Simulation summary

- CdPbSe4Sn2 [Cccm, No. 66]: r2SCAN theoretical energy band gap 0.00 eV